RhAg3Cu4 (P2/m) by PBEsol -> average DOS within approximately ±0.2 eV of the Fermi level 0.463 states/eV per atom, G_VRH 52.66 GPa, modulus of elasticity (Hill average) 142.1 GPa, νH 0.349, vL (polycrystal) 4.698 km/s, transverse sound velocity vt of the polycrystalline aggregate 2.262 km/s
triclinic CaAg₂PbSSe₃ (P1), at 1 GPa by PBEsol -> average DOS within approximately ±0.2 eV of the Fermi level 0.482 states/eV per atom
In5P2Bi2Sb (C2) by GAM -> calculated band gap Eg 0.0 eV
1T-NbSe₂ (P3̄m1) by GFN1-xTB (tight binding) -> average DOS within approximately ±0.2 eV of the Fermi level 1.206 states/eV per atom, mean magnitude of the group velocity on the Fermi surface 2.069 10⁵ m/s
wurtzite GaP (P6₃mc), at 4 GPa by r2SCAN (remark: doubtful) -> conduction-band effective mass 0.32 mₑ; vs experimental value: GaP (F-43m): electron mass 0.25 m_e (n-type, cyclotron mass, B along [100], pulsed-field cyclotron resonance)
cubic Mg₄Nb₄FeRu₃Ni₄ (P4̄3m) by PBEsol -> ΔEf -0.1 eV per atom
tetragonal CaLiSeF (P4/nmm) by PET-MAD-S 1.6 (machine-learned potential) -> ΔEf -2.7 eV per atom
FeIr3 (Pm-3m), -0.8% uniaxial strain along [001] by r2SCAN -> average DOS within approximately ±0.4 eV of the Fermi level 0.926 states/eV per atom, largest single-site spin moment (m_max) 3.187 μ_B, energy difference ΔE with respect to the unstrained lattice 0.838 meV atom⁻¹, uniaxial stress (tension positive) -2.335 GPa